Simulation summary

When Pt replacing Ga in 3C-GaP (charge -2, spin 1/2, about Cs symmetry, nucleus: P with 4 Ga at 2.35 to 2.38 Å, 5.87 Å from the atom with the most spin, mean of 4 alike) is calculated with hybrid DFT (HSE06) (remark: the isotropic part lacks core polarization), the isotropic ³¹P hyperfine coupling a is 50.3 MHz and the axial ³¹P hyperfine coupling b (A∥ = a + 2b) is 7.43 MHz.